Simulation summary

We ran DFT-HSE06 on an unsaturated Si bond with three Si back-bonds near the SiO2/Si0.75Ge0.25(001) interface, Si0.75Ge0.25 being strained to Si (0.8 Å into the Si0.75Ge0.25 from interface 2, total charge -1, reaction: Si-H → bare Si + H in a nearby bond) (remark: one path at one site in one model; this method missed its lab check) and found that its energy of the transition state relative to the neutral passivated site alone and an electron at the conduction edge of Si0.75Ge0.25 is 2.47 eV.

When an As vacancy near the interface of pseudomorphic In0.5Al0.5As on In0.5Ga0.5As(001) (6.6 Å from interface 1 on the In0.5Ga0.5As side, at a site with 2 Ga and 2 In nearest neighbours) is calculated with DFT-HSE06 (remark: one site in one model; this method missed its lab check), the isotropic In-115 hyperfine coupling of the atom with the most spin (charge state +2) is 430.6 MHz.

When ZrN (space group Fm-3m) (in shear on (110) along [1-10], other stresses relaxed) is calculated with DFT-r2SCAN (remark: past the first instability in r2SCAN), the strain energy (at 14% shear strain) is 145.6 meV/atom, the strain energy (at 17.5% shear strain) is 213.3 meV/atom, the strain energy (at 18.8% shear strain) is 239.2 meV/atom, the strain energy (at 21% shear strain) is 281.2 meV/atom and the strain energy (at 24.5% shear strain) is 347.2 meV/atom.

We ran r2SCAN+rVV10 on rescaled PBEsol geometries on the solute element Ge at the (111)-oriented free surface of copper (space group Fm-3m) (stepped (557) surface, unreconstructed, close-packed {100}-faceted steps, 12.4 Å terraces, Ge spacing 7.6 Å along the step, referenced to substitutional Ge on a mid-terrace top-layer Cu site) (remark: not checked against measurements; sensitive to the k-mesh) and found that its site energy (in place of a step-edge Cu atom) is -0.14 eV, its site energy (in place of a top-layer Cu atom at the step's foot) is 0.29 eV, its site energy (attached to the step as an adatom, with the extra Cu atom at the bulk's energy) is 0.13 eV and its site energy (as an adatom on the terrace, with the extra Cu atom at the bulk's energy) is 1.00 eV.

When a Ga atom (neighbours O at 1.82, 1.85, 1.90 and 1.90 Å; nearest metal Ga at 3.11 Å; 2.47 Å from the defect) at interstitial H (charge +1; as a hydroxyl; nearest metals Ga at 2.3 Å, Ga at 2.5 Å, Ga at 2.6 Å, Ga at 3.0 Å and Ga at 3.2 Å) in a-In-Ga-O (cation ratio In:Ga = 1:5) is calculated with LAK on r2SCAN geometries (remark: such values missed their lab check; a learned potential made the glass), the quadrupole coupling C_Q of ⁷¹Ga is -15.2 MHz and the field-gradient asymmetry η is 0.84.

When wurtzite ZnO with 4.17% Mn on the cation sublattice (zero external stress, single Zn46Mn2O48 SQS cell, lowest-lying free (unconstrained) switching path found, 48-f.u. cell) is calculated with r2SCAN+rVV10, the volume per cation site (at the transition state) is 24.04 Å³, the c/a ratio (at the transition state) is 1.608 and the calculated band gap (at the transition state) is 0.20 eV.

When the N_{O}-H_{i} complex in β-gallia (O site in a shell of 3 Ga, mean radius 1.87 Å, charge states +1 and 0 with net moments of 1 μB and 0 μB respectively, the 0 state being metastable) is calculated with DFT-HSE06 (remark: one charge is never the lowest (negative U); the host also self-traps holes; such values missed their lab check), the emission width at 0 K (hole capture at charge 0) is 0.55 eV.

We ran PBEsol on HSE06 geometries on the Ga_{Al}-V_{O} complex in corundum (aluminium oxide) (charge state +1, total spin 1/2, approximate point group C1) (remark: this charge is never the stable one) and found that its net spin on all the Al atoms is 0.31 electrons, its net spin on all the Ga atoms is 0.30 electrons and its net spin on all the O atoms is 0.39 electrons.

We ran RPBE on rescaled r2SCAN geometries on an unsupported 0.47-nm-thick nanosheet with (01-11) faces, made of ditantalum nitride (space group P-3m1) (6 atomic layers thick, terminated on each side by Ta 0.18 Å above the next N plane before relaxation, current in the [11-2-3] direction at 300 K) (remark: not checked against measurements) and found that its ballistic conductance per width is 4.37 G₀/nm, its ballistic conductance per cross-sectional area is 0.718 ×10¹⁵ S/m², its ratio to the bulk's ballistic conductance per area is 0.856 and its ratio to the bulk's conductivity (at the same constant relaxation time) is 0.443.

We ran RPBE on Be_{Co} in cobalt (space group Fm-3m) (remark: this method missed its lab check) and found that its isotropic principal value of the elastic dipole (positive if it expands the crystal) is -3.5 eV.

We ran ωB97X-D3(BJ) on the first-order saddle point along the gas-phase abstraction path from Ga(C2H5)3 + CF3 to Ga(CH3CH)(C2H5)2 + CHF3 (S = 1/2 pathway) and found that its magnitude of the imaginary frequency is 1343 cm-1, its total Hirshfeld charge on the first reactant's atoms is 0.03 e and its net spin population on the first reactant's atoms is 0.46.

When Mn_{i} migration in m-zirconium oxide (path: the lowest for long-range travel along one line, charge +2) is calculated with DFT-HSE06 (remark: a change of spin could lower the barrier; a rival form or path lies close; the supercell may bias an open shell's anisotropy; not checked against measurements), the lowest principal value of the saddle's elastic dipole less the ground state's orientation average (positive if it expands the crystal) is 3.4 eV, the middle principal value of the saddle's elastic dipole less the ground state's orientation average (positive if it expands the crystal) is 6.5 eV and the highest principal value of the saddle's elastic dipole less the ground state's orientation average (positive if it expands the crystal) is 11.9 eV.